Crystal; Space group; System; Functional; Remark; Result
MnGe (manganese germanide); P6/mmm, No. 191; (10-11) face, 10.8 Å thin film; r2SCAN+rVV10; -; "density of states N(E) averaged over approximately EF ± 0.2 eV 0.465 states/eV per atom; degree of spin polarisation around EF -3.37 %; largest atomic spin magnetic moment 3.712 μB"
(0001) intermetallic Pt3Au2 surface; R-3m, No. 166; 11.6 Å thin film; PBEsol; doubtful: the average over energy may be far from the value at the Fermi level itself, and can even change the other way; density of states N(E) averaged over approximately EF ± 0.2 eV 1.119 states/eV per atom
(1 1 0) intermetallic Rh3Ni surface; Pmmm, No. 47; 10.8 Å thin film; LDA; -; density of states N(E) averaged over approximately EF ± 0.2 eV 1.747 states/eV per atom
RhPt4Al5; P4/m; (101) surface, 11.3 Å film; r2SCAN+SOC; -; density of states N(E) averaged over approximately EF ± 0.2 eV 0.365 states/eV per atom
CaCo2As2; P4/nmm; (100) surface, 6.1 Å film; r2SCAN; -; "density of states N(E) averaged over approximately EF ± 0.2 eV 0.621 states/eV per atom; degree of spin polarisation around EF -10.40 %; largest atomic spin magnetic moment 1.421 μB"
V4MoIr5; P4/mmm; (101) surface, 8.1 Å film; PBEsol; -; density of states N(E) averaged over approximately EF ± 0.2 eV 1.011 states/eV per atom
Hf2ZrIrN; Cmcm; -; r2SCAN+rVV10+SOC; -; density of states N(E) averaged over approximately EF ± 0.2 eV 0.421 states/eV per atom
(1 0 0) intermetallic TiNiCu2 surface; P4/nmm, No. 129; 9.2 Å thin film; HSE06; -; density of states N(E) averaged over approximately EF ± 0.2 eV 0.387 states/eV per atom
CaPt4Ge2 (calcium platinum germanide); P42/mnm, No. 136; (0 0 1) face, 7.9 Å thin film; PBEsol; -; density of states N(E) averaged over approximately EF ± 0.2 eV 0.431 states/eV per atom
(1 0 1) intermetallic Zr3RuFe2 surface; P4/mmm, No. 123; 12.0 Å thin film; PBEsol; -; "density of states N(E) averaged over approximately EF ± 0.2 eV 0.772 states/eV per atom; degree of spin polarisation around EF 13.00 %; largest atomic spin magnetic moment 0.619 μB"
Ru3Ir2NiAl2; P4/mmm; (110) surface, 5.8 Å film; PBEsol; -; density of states N(E) averaged over approximately EF ± 0.2 eV 1.085 states/eV per atom
(0 0 1) intermetallic YNiAu surface; P21/c, No. 14; 3.4 Å thin film; HSE06; -; density of states N(E) averaged over approximately EF ± 0.2 eV 0.461 states/eV per atom